First-principles data

## wurtzite ZnO (P63mc), +1% uniaxial strain along [11-20]
HSE06@PBE results
calculated band gap: 2.43 eV
measured: unstrained ZnO (wurtzite, P63mc): band gap 3.37 eV

## NbMoSSe3 (P3m1), +2% uniaxial strain along [1-100]
PBE+D3(BJ) results
lattice parameter a: 3.357 Å
unit-cell parameter c: 12.42 Å
theoretical density: 6.356 g/cm^3
mean nearest-neighbour distance: 2.518 Å
shortest Se–X distance (X in the first shell): 2.542 Å
maximum first-shell Se–neighbour separation r_max: 2.586 Å

## SnOS (P213, #198)
revPBE results
remark: doubtful: the gap is so narrow that the bands may be inverted
reciprocal of the direction-averaged inverse hole effective mass: 1.406 m_0

## Mg6ZnO7 (C2/m), -1% biaxial strain in the (100) plane
SevenNet-l3i5 (machine-learned potential) results
atomic volume: 9.6 Å^3/atom

## ordered W0.5Mo0.5Se1.5Te0.5 (P3m1, #156), [0001] axis strained uniaxially by -1.6%
PBE+D3(BJ) results
mean transverse strain ε_trans: 0.119 %

## CuGaO2 (P3m1)
PBE+D3 results
formation energy per atom: -1.06 eV per atom

## Co3SeGe2S (R3m), on the lattice of Co3SeSn2S
GGA-PBE results
density of states N(E) averaged over approximately EF ± 0.2 eV: 0.711 states/eV per atom
spin polarisation near the Fermi level: 30.04 %
highest spin moment of any atom: 0.310 μB

## AlBSb2 (P3m1, #156)
GGA-PBEsol results
formation energy per atom: 0.34 eV per atom